Computed values

Compound & System & Theory & Remark & Mean initial-state Ga 1s binding-energy shift (of the 23 bonded to 4 O, relative to the mean of all) [eV] \\
\hline
gallium zinc oxide (amorphous, 1 Ga per 2 Zn) & 24 Ga atoms, quenched, defect-free, sample ID 7 & r²SCAN & not checked against measurements; a learned potential made the glass & 0.01 \\